{"compound": "Mo2 Si8 Ti1 W1", "space_group": "Pmmm, No. 47", "method": "PBEsol", "formation energy [eV/atom]": -0.6}
{"compound": "As1 Hf1 Sb1", "space_group": "P4/nmm, No. 129", "method": "PBEsol", "formation energy [eV/atom]": -0.4}
{"compound": "Ag2 Fr1 Rb1 Te2", "space_group": "P-3m1, No. 164", "method": "HSE06", "formation energy [eV/atom]": -0.8}
{"compound": "Sc3Ni6Zn2In", "space_group": "Immm", "method": "PBEsol", "formation energy [eV/atom]": -0.4}
{"compound": "Cs2TeI3Cl3", "space_group": "Fmm2", "method": "PET-MAD-S 1.6 (machine-learned potential)", "formation energy [eV/atom]": -1.3}
{"compound": "Li2 O4 Pd3", "space_group": "Immm, No. 71", "method": "r2SCAN+rVV10", "formation energy [eV/atom]": -1.1}
{"compound": "BaRuNiGe2", "space_group": "I-4m2", "method": "HSE06", "formation energy [eV/atom]": -0.5}
{"compound": "As2 Fe1 O1", "space_group": "Pmc2_1, No. 26", "method": "r2SCAN+rVV10", "remark": "doubtful: it includes the strain energy of another functional's geometry", "formation energy [eV/atom]": -0.4}
{"compound": "Br6 In2 K1 Y1", "space_group": "R3, No. 146", "method": "r2SCAN+rVV10", "formation energy [eV/atom]": -1.7}
{"compound": "AgCd2InS4", "space_group": "I-42m", "method": "r2SCAN+rVV10", "formation energy [eV/atom]": -0.7}
{"compound": "Al1 Mg1 Y1", "space_group": "Imma, No. 74", "method": "SevenNet-0 (machine-learned potential)", "formation energy [eV/atom]": -0.3}
{"compound": "In1 N1 Y2", "space_group": "P6_3/mmc, No. 194", "method": "PET-OMat-S (machine-learned potential)", "formation energy [eV/atom]": -1.1}
{"compound": "Al4 As4 In1 Sb1", "space_group": "R3m, No. 160", "method": "HSE06", "remark": "doubtful: it includes the strain energy of another functional's geometry", "formation energy [eV/atom]": -0.5}
{"compound": "Pt3S2Se2Te2", "space_group": "Cm", "method": "optPBE-vdW", "remark": "doubtful: it relaxed to a cell whose proportions differ from the given one's by over 8%", "formation energy [eV/atom]": -0.4}
{"compound": "GaAl4As4Sb", "space_group": "I-4m2", "method": "PBEsol", "formation energy [eV/atom]": -0.3}
{"compound": "Br4 Rb2 Te1", "space_group": "I4/mmm, No. 139", "method": "r2SCAN+SOC", "formation energy [eV/atom]": -1.4}